Within B2GP-PLYP-D3(BJ)//ωB97X-D3(BJ), the gas-phase dissociative ionization e⁻ + GaCl(OMe) → GaCl + OCH3⁺ (rearranged) + 2 e⁻ (remark: not checked against measurements) is found to have a thermodynamic threshold (T = 0 K) of 8.70 eV.
Al on Si's site in alpha-quartz SiO2 (space group P3221) was studied in r²SCAN, where its number of unpaired electrons (q = 0) equals 1 and its number of unpaired electrons (q = -1) equals 0.0.
Within ωB97M-V/SMD//B3LYP-D4 with 12 explicit outer waters, aqueous-phase [Ge(C2H4NO2)(OH)4]− (octahedral, singlet, ligand bound by 1 amine N and 1 carboxyl O; ligand, in any protonation state: glycinate) is found to have a total intrinsic atomic orbital (IAO) charge on the outer waters of -0.48 e.
Within transition-state theory with Eckart tunneling on PBE0-D3(BJ)//ωB97X-D3(BJ), the gas-phase ligand exchange Pt(MeCp)(CH3)3 + BH3 → PtH(MeCp)(CH3)2 + BH2CH3 (remark: not checked against measurements) is found to have a log₁₀[k∞(100 °C)/(cm³ molec⁻¹ s⁻¹)] of -21.3, a log₁₀[k∞(200 °C)/(cm³ molec⁻¹ s⁻¹)] of -19.8, a log₁₀[k∞(300 °C)/(cm³ molec⁻¹ s⁻¹)] of -18.7 and a log₁₀[k∞(400 °C)/(cm³ molec⁻¹ s⁻¹)] of -18.0.
splitting of chemisorbed CH2 into adsorbed CH and a hydrogen adatom on Si-terminated CoSi2(111) was studied in RPBE//rev-vdW-DF2, where its energy barrier for the surface reaction from the adsorbed initial state equals 1.68 eV.
the gas-phase reaction Si(NMe2)3(NEt2) → Si(NMe2)3 + NEt2 was studied in ωB97M(2)//PBE0-D3(BJ) (remark: not checked against measurements), where its ΔH_diss(298 K) of the bond equals 416.0 kJ/mol.
A Zn atom (bonded to 4 O at 1.92 to 2.11 Å) in glassy InGaZnO4 (undefected host, quenched structure no. 1) was studied in r2SCAN with semicore states (remark: such values missed their lab check; a learned potential made the glass), where its nuclear quadrupole coupling constant C_Q of ⁶⁷Zn equals 16.3 MHz.
H at an interstitial site in amorphous In-Ga oxide (In:Ga = 2:1 at. ratio) (sample #3, 180 atoms) was studied in DD-PBE0 (remark: a learned potential made the glass; not checked against measurements), where its (+1/-1) CTL below the CBM (minimum-energy site for each charge, hydridic H only at -1) equals -0.89 eV and its trap depth below EC of the (+1/-1) level, with the energetically preferred site taken for each charge equals -0.52 eV.
the reactant complex of the gas-phase ligand exchange MoHCp(CO)3 + AlH3 → MoH2(CO)3 + AlH2Cp (S = 0) was studied in ωB97X-D3(BJ), where its relative entropy at 298 K and 1 bar (vs. separated reactants) equals -140.1 J/(mol K), its r(Mo–Al) for the extra bond linking the two reactants equals 3.25 angstrom, its MBO(Mo–Al) for the additional bond between reactants 1 and 2 equals 0.21, its r(H–Al) for the extra bond linking the two reactants equals 1.87 angstrom, its MBO(H–Al) for the additional bond between reactants 1 and 2 equals 0.23 and its sum of Hirshfeld charges on the atoms of the first reactant equals 0.30 e.
Within PBEsol + non-self-consistent spin-orbit coupling on rescaled r2SCAN geometries, a freestanding 0.45-nm-thick (110)-oriented thin film of Mo (space group Im-3m) (2 monolayers, 300 K, transport along [1-1-1]) (remark: not checked against measurements) is found to have a ballistic conductance per unit width of 10.5 G₀/nm, a ballistic electrical conductance divided by cross-section area of 1.83 ×10¹⁵ S/m², a (G_bal/A)/(G_bal/A)_bulk of 1.43 and a fraction of bulk conductivity at the same constant scattering time of 1.13.
a single Ru adatom on Ru(0001) at an S coverage of 0.25 ML was studied in PBEsol (remark: not checked against measurements; functionals disagree on its spin; the added element's arrangement is assumed), where its surface migration energy by the hopping mechanism, easiest direction equals 0.716 eV.
Within r2SCAN+rVV10, the reaction Ge-H* + BCl3 → Ge-Cl* + BHCl2 on hydrogen-passivated Si0.5Ge0.5(100)-(2×1) surface with a single H on every dimer atom (surface cell area 1.22 nm²) (remark: one random arrangement of the alloy) is found to have a Ge–Cl bond length of the newly formed bond in the product of 2.19 angstrom.
the second transition state in the aqueous cleavage of the Si-O bond of Si(OH)3-OH by H2PO4⁻ (3 further explicit waters, etchant at 1 mol/L, associative path; at this point: Si-O breaks) was studied in ωB97M-V/SMD//B3LYP-D4, where its Si-O WBO (bond to leaving group) equals 0.23, its central Si atomic charge (IAO) equals 1.90 e and its partial charge on the leaving oxygen from intrinsic atomic orbital analysis equals -0.73 e.
polar orthorhombic (Pca2_1) ZrO2, Ca on 3.12% of cation sites, compensating O vacancies on 1.56% of O sites, uncompensated O vacancies on 3.12% of O sites (fully relaxed Zr31CaO61 supercell, one special quasi-random structure) was studied in r2SCAN+rVV10 (remark: not checked against measurements), where its unit-cell parameter a equals 5.271 angstrom, its b-axis length equals 5.062 angstrom and its c-axis lattice constant equals 5.089 angstrom.
An In atom (bonded to 6 O at 2.12 to 2.26 Å) in a-In–Ga–Zn–O with cation ratio In:Ga:Zn = 5:1:6 (undefected host, quenched structure no. 2) was studied in r²SCAN (remark: such values missed their lab check, which had only other elements; a learned potential made the glass), where its ¹¹⁵In NQCC (C_Q) equals -111 MHz and its EFG tensor asymmetry equals 0.66.
In adatom on a freestanding h-BN monolayer was studied in r2SCAN+rVV10 (remark: the electrons may not be bound; such values missed their lab check), where its trap level Et − Ev (0/−) equals 4.90 eV and its ε(0/-1) vs. vacuum equals -1.14 eV.